- W on Ga's site near the interface of amorphous Al2O3 on β-Ga2O3(-201), β-Ga$_2$O$_3$, 0.3 Å from interface 1: HISS (remark: one site in one model; shallow levels aren't counted) favoured charge state q at E$_F$ = E$_{VBM}$ of β-Ga$_2$O$_3$ 3 e, lowest-formation-energy charge state, E$_F$ at CBM of β-Ga$_2$O$_3$ 1 e